Compound; Symmetry; Case; Functional; Result
IrPd; R-3m; (11-20) surface, 5.4 Å film; r2SCAN; density of states within about 0.2 eV of the Fermi energy 1.444 states/eV per atom
cubic aluminium phosphide; -; V(P)^{×} center, 54-site supercell; r2SCAN; "net spin magnetic moment per cell 1 Bohr magnetons; maximum local spin moment 0.054 Bohr magnetons"